First-principles data

1. Y3Sc2SiTe5 (space group C2/m), (010) biaxial strain, ε = +1.6%: HSE06 computed energy gap 0.00 eV
2. hexagonal gallium(II) sulfide, [11-20]–[1-100] shear strain: +6.75%: HSE06+D3 computed energy gap 2.25 eV [observed: unstrained GaS (P63/mmc): band gap 2.5 eV]
3. In3GaSb4 (space group I-42m), +1% uniaxial deformation along [110]: PBEsol computed energy gap 0.00 eV
4. Na3Ba3As2Bi (space group P-62m), at 3 GPa: GW (G0W0 from HSE06) computed energy gap 1.68 eV
5. CsLiIn4Bi2 (space group P3m1): HSEsol computed energy gap 0.00 eV
6. LaAu2ZnSn (space group P4/nmm): PBEsol computed energy gap 0.00 eV
7. Pb2SbTe2Se (space group Pm): MN15-L computed energy gap 0.00 eV
8. Mg2Cu4SiGeS6Se2 (space group Cm), at 5 GPa: HSE06 computed energy gap 2.30 eV
9. SiSn (space group I-4): HSE06 computed energy gap 1.01 eV
10. SrCaY4O8 (space group F-43m), (001) biaxial strain, ε = -2.4%: mBJ computed energy gap 5.51 eV
11. Ti4CdSiC2 (space group P-6m2), constrained to the Ti4InSiC2 lattice: r2SCAN+SOC computed energy gap 0.00 eV
12. MoTiSnS6 (space group P3m1): PBEsol+DMFT computed energy gap 0.00 eV
13. ScPt5Sb (space group P4/mmm), +1.2% uniaxial deformation along [100]: HSE06 computed energy gap 0.00 eV
14. Pb2Zn3S4Se (space group R3m): LDA computed energy gap 0.00 eV
15. ZnZr4In5 (space group P4/mmm): r2SCAN computed energy gap 0.00 eV
16. H6VO3F3 (space group R3m), at 6 GPa: PBEsol computed energy gap 0.27 eV